Computed values

[LDA against the same structure] TiGeSb in Pnma, compare: structure: energy in LDA above the lower structure in its try's report = 46 meV per atom
[LDA against the same structure] Te2I (ditellurium iodide) in P4/nmm, compare: structure: energy in LDA above the lower structure in its try's report = 50 meV per atom